Simulation summary

rhombohedral chromium vanadium oxide Cr₁₁V₄O₂₄ (space group R3) was studied in HSE, where its enthalpy of formation equals -2.40 eV/atom.
Fr2SrF4 (space group Pbam) was studied in r2SCAN+rVV10, where its enthalpy of formation equals -3.40 eV/atom.
orthorhombic IrAsS (space group Pca2₁) was studied in r²SCAN, where its enthalpy of formation equals -0.71 eV/atom.
monoclinic Ni₂₅RhPt₅AuGe₃₀BAs (space group Pm) was studied in r²SCAN, where its enthalpy of formation equals -0.27 eV/atom.
Within r²SCAN, monoclinic NaSc₇Ta₄WC₉F₆ (space group Cm) is found to have an enthalpy of formation of -1.68 eV/atom.
wolframite-type InVO4 (space group P2/c) was studied in r²SCAN, where its enthalpy of formation equals -2.23 eV/atom.
Within r2SCAN+rVV10, monoclinic B₂S₂O₉ (space group C2) is found to have an enthalpy of formation of -1.78 eV/atom.
Within HSE06+D3, monoclinic HgCdZn(SH)S₂Cl (space group Pm) is found to have an enthalpy of formation of -0.65 eV/atom.